First-principles data

Calculations on the reaction O-H* + Hf(MeCp)2Me(OMe) → O-Hf(MeCp)2Me* + MeOH (Hf(MeCp)2Me(OMe) = methoxo(methyl)bis(methylcyclopentadienyl)hafnium) on amorphous MoO3, OH coverage 4.1 nm⁻² (native MoOx model) (1.46 nm² cell) with optB88-vdW//r2SCAN+rVV10 (remark: r2SCAN+rVV10 missed its lab check on barriers; from a constrained structure, not a true saddle; one patch of a glass that a learned potential made) yield a transition-state energy (relative to the separated reactants) of -1.15 eV.
With LAK on r2SCAN geometries, we obtain for 3C-SiC:Te (F-43m, 0.926% of Si sites, [Te] = 4.5×10²⁰ cm⁻³) (periodic array of neutral dopants, at the undoped r2SCAN lattice, no spin-orbit coupling) (remark: not checked against measurements) a shift of the valence band edge on doping (aligned at the host's cores) of -0.025 eV, a spectral weight kept by the valence band edge of 99 %, a share of the valence band edge on Te of 0.1 %, a shift of the conduction band edge on doping (aligned at the host's cores) of -0.118 eV, a spectral weight kept by the conduction band edge of 97 % and a share of the conduction band edge on Te of 6.8 %.
With HSE06, we obtain for a C_i center in 4H-silicon carbide (4H polytype, charge +1, spin 1/2, about C1 symmetry, nucleus: Si with 4 C at 1.83 to 1.87 Å, 1.83 Å from the atom with the most spin) (remark: the isotropic part lacks core polarization) an isotropic ²⁹Si hyperfine coupling a of -17.0 MHz and an axial ²⁹Si hyperfine coupling b (A∥ = a + 2b) of -2.41 MHz.
Calculations on an O atom (bonded to 1 In, 2 Ga and 1 Zn; 3.71 Å from the defect) at an O vacancy holding two H (charge 0; as two H on metals; the missing O was bonded to 3 Zn; nearest metals Zn at 1.6 Å, Zn at 2.1 Å, Zn at 2.3 Å, Zn at 3.1 Å and In at 3.7 Å) in a-InGaZnO4 obtained at a quenching rate of 270 K ps⁻¹ with LAK on r2SCAN geometries (remark: such values missed their lab check; a learned potential made the glass) yield a quadrupole coupling C_Q of ¹⁷O of 2.90 MHz.
Calculations on neutral loss of OH on electron ionization of gaseous TeO(OH)2 (products: TeO(OH)⁺ + OH + 2 e⁻) with PBE0-D3(BJ)//ωB97X-D3(BJ) (remark: not checked against measurements) yield a thermochemical threshold energy at 0 K of 11.88 eV.
Calculations on gaseous OsOF (name: fluorooxoosmium) with binary-encounter-Bethe (BEB) theory on Hartree-Fock orbitals with an ωB97M-V threshold (remark: not checked against measurements; its ionization threshold is unsure; Hartree-Fock's electronic state may differ from DFT's) yield a total electron-impact ionization cross section at 10 eV of 0.0294 Å², a total electron-impact ionization cross section at 12 eV of 0.236 Å², a total electron-impact ionization cross section at 15 eV of 0.838 Å², a total electron-impact ionization cross section at 20 eV of 2.13 Å², a total electron-impact ionization cross section at 30 eV of 4.31 Å² and a total electron-impact ionization cross section at 50 eV of 6.26 Å².
With LAK + Boltzmann transport with a constant mean free path, we obtain for BaRu3Sn6 (Cmcm) (r2SCAN structure, axes c < a < b) (remark: the same calculation in r2SCAN missed its lab check; so anisotropic that a polycrystal's value can lie far from the mean) an ordinary weak-field Hall coefficient at 295 K (negative if electron-like) (field along a) of -4.51 ×10⁻¹⁰ m³/C, an ordinary weak-field Hall coefficient at 295 K (negative if electron-like) (field along b) of 6.83 ×10⁻¹⁰ m³/C, an ordinary weak-field Hall coefficient at 295 K (negative if electron-like) (field along c) of 17.9 ×10⁻¹⁰ m³/C and an ordinary weak-field Hall coefficient at 295 K (negative if electron-like) (averaged over directions) of 6.74 ×10⁻¹⁰ m³/C.
With LC-ωPBE-D3(BJ)/SMD//B3LYP-D4, we obtain for aqueous-phase scission of the germanium–silicon bond in GeH(SiH3)(OH)-SiH3 (a molecular model for SiGe) by the OH⁻ ion (3 further explicit waters, etchant at 1 mol/L, associative path) (remark: this method missed its lab check; the change with temperature is unreliable; ωB97M-V's barriers for Ge and SiGe are far above those from measured etch rates) a log10 of the Eyring rate per bond in s⁻¹ (80 °C, 1 mol/L of etchant) of -2.9.
Calculations on loss of one H atom from adsorbed SiHF2 to the surface, forming SiF2* and H*, on Si-terminated TaSi2(10-12) with harmonic transition-state theory on r2SCAN+rVV10//rev-vdW-DF2 (remark: the same calculation in rev-vdW-DF2 missed its lab check on barriers) yield a log10 of the forward rate constant in s⁻¹ (200 °C) of 10.7, a log10 of the forward rate constant in s⁻¹ (300 °C) of 11.2, a log10 of the forward rate constant in s⁻¹ (400 °C) of 11.5 and a log10 of the backward rate constant in s⁻¹ (300 °C, per site at unit coverages) of 9.4.
Calculations on interstitial Ni in 3R-MoS2 (R3m) with DD-RSH-CAM yield a distance from the Ni atom to its nearest neighbour, S (charge +2) of 2.40 Å, a distance from the Ni atom to its nearest neighbour, S (charge +1) of 2.15 Å and a distance from the Ni atom to its nearest neighbour, S (charge 0) of 2.16 Å.
With ωB97M-V//ωB97X-D3(BJ), we obtain for the gas-phase dissociative electron attachment e⁻ + SeH(NHMe) → Se(NHMe) + H⁻ (remark: not checked against measurements) a thermochemical threshold energy at 0 K of 1.97 eV.
With optB88-vdW//rev-vdW-DF2, we obtain for the reaction CO2* → CO* + O* on Ni/Si-terminated NiSi(111) (remark: not checked against measurements) a reaction energy (each species adsorbed separately) of -0.67 eV.
With HSE06, we obtain for N_O–Si_Hf in polar orthorhombic hafnium oxide (Pca2_1, #29) (in its lowest form at each charge) (remark: not checked against measurements) a transition level above the valence band top at a hydrostatic volume change of -1.5% (+3/+1) of 2.221 eV, a transition level above the valence band top at a hydrostatic volume change of +1.5% (+3/+1) of 2.143 eV, a transition level above the valence band top at -2% biaxial strain in the (001) plane (+3/+1) of 2.099 eV, a transition level above the valence band top at -1% strain under uniaxial stress along [100] (+3/+1) of 2.177 eV and a transition level above the valence band top at +1% strain under uniaxial stress along [100] (+3/+1) of 2.178 eV.
Calculations on decomposition of adsorbed RuH2(PF3)2 to adsorbed RuH2(PF3) and adsorbed PF3 on the Ru(0001) surface with optB88-vdW//rev-vdW-DF2 (remark: this method puts whole depositions too far uphill; a ligand is bound by another atom than usual) yield a reaction energy (each species adsorbed separately) of 0.05 eV.
Calculations on the gas-phase reaction ZnMe(NHEt) → ZnMe(NH2) + C2H4 with ωB97M(2)//PBE0-D3(BJ) (remark: not checked against measurements) yield an activation enthalpy at 298 K (one step) of 267.2 kJ/mol.
With LDA, we obtain for wurtzite Al0.67Sc0.33N containing 8.33 at.% lanthanum relative to total cations ((0001) film at +3% biaxial strain, one quasi-random Al28Sc16La4N48 cell, uniform polarization reversal through the layered hexagonal structure) (remark: the same calculation in r2SCAN+rVV10 missed its lab check; real films switch at far lower fields) an intrinsic coercive field from the path's steepest slope (forward) of 13.0 MV/cm and an intrinsic coercive field from the path's steepest slope (backward) of 13.2 MV/cm.
With PBEsol on rescaled r2SCAN geometries, we obtain for one carbon atom introduced into the amorphous Ta36Si14N50 structure (in one cell, at the most stable site, with nearby atoms Si 1.78, Si 1.81, Ta 2.12, Ta 2.12 Å away, without zero-point energy) (remark: not checked against measurements; a learned potential made the glass) a solution energy at the most stable site (per atom, from diamond) of 0.51 eV.
With rev-vdW-DF2 with spin-orbit coupling, we obtain for an AbbA CbA-stacked antiparallel heterobilayer of ZrSe2 on GaSe (sites lettered from the bottom, anions in capitals, strained to a common lattice) (remark: not checked against measurements) a valence band maximum relative to the vacuum above (at Γ) of -5.633 eV, a share of the valence band maximum on layer 1 from the bottom of 1 %, a share of the valence band maximum on layer 2 from the bottom of 99 %, a conduction band minimum relative to the vacuum above (at M) of -5.362 eV, a share of the conduction band minimum on layer 1 from the bottom of 2 % and a share of the conduction band minimum on layer 2 from the bottom of 98 %.
With ωB97M-V/SMD//B3LYP-D4, we obtain for the first intermediate in the aqueous cleavage of the Si-C bond of SiF3-CH3 (a cluster model of a low-k organosilicate) by HF2⁻ (4 further explicit waters, etchant at 1 mol/L, associative path; at this point: adduct) a Si-C Wiberg bond order (bond to the leaving group) of 0.79, an intrinsic atomic orbital charge on the central Si of 1.94 e and an intrinsic atomic orbital charge on the leaving C of -0.94 e.
With HSE06-D3(BJ)//r2SCAN+rVV10, we obtain for the reaction Si-H* + MoOCl4 → Si-Cl* + MoHOCl3 on α-cristobalite SiO2(101) with a surface Si-H density of 4.9 nm⁻² (1.63 nm² cell) (remark: not checked against measurements) a reaction energy (from the separated reactants to the adsorbed products) of -0.96 eV, a reaction energy (from the separated reactants to the separated products) of -0.51 eV and a desorption energy of the gaseous product of 0.46 eV.
Calculations on the removal of one surface atom as SiBr2(g) on initially clean Si(100)-p(2×2) with buckled dimers after adsorption of 3.4 HBr molecules per nm² (1.18 nm² cell) with RPBE//r2SCAN+rVV10 (remark: not checked against measurements; an upper bound) yield a removal energy (at the easiest site found, with any ligands taken from the surface) of 4.72 eV.
With rev-vdW-DF2, we obtain for the nitrogen atom adsorbed on the (110) surface of tantalum (1.6 N atoms/nm², most stable site) a vibrational frequency of N in the fixed host (lowest of three modes) of 289 cm⁻¹, a vibrational frequency of N in the fixed host (middle of three modes) of 447 cm⁻¹ and a vibrational frequency of N in the fixed host (highest of three modes) of 743 cm⁻¹.
Calculations on an O_As center in zinc-blende aluminum arsenide (F-43m, #216) (charge +1, O relaxed off the site, no free-carrier scattering, 1e20 defects/cm³) with r2SCAN + T-matrix and Boltzmann transport (remark: this method missed its lab check on dopants that give free carriers; the defect's scattering is probably a little low) yield a lattice thermal conductivity at 200 K of 44.3 W/(m K), a lattice thermal conductivity at 400 K of 26.9 W/(m K) and a lattice thermal conductivity at 600 K of 20.0 W/(m K).
With transition-state theory on optB88-vdW//r2SCAN+rVV10, we obtain for the reaction Ru(tmm)(CO)3 → Ru(tmm)(CO)2* + CO* (Ru(tmm)(CO)3 = tricarbonyl(trimethylenemethane)ruthenium) at a full inhibitor layer of pyridine (bound by pyridine → C5H4N* + ½ H2; 4.5 per nm²) on clean TiN(100) surface (1.78 nm² cell, gas at 10 Pa) (remark: not checked against measurements; a by-product's leaving isn't counted; an unconfirmed saddle; its electronic state is in doubt; the product can fall back, so it assumes a further step that takes 1 s; the top may be a constrained point on the way into the layer; with estimated vibrations) a log10 of the net rate per site in s⁻¹, ignoring competing reactions (150 °C) of -23.4, a log10 of the net rate per site in s⁻¹, ignoring competing reactions (250 °C) of -21.6 and a log10 of the net rate per site in s⁻¹, ignoring competing reactions (350 °C) of -20.3.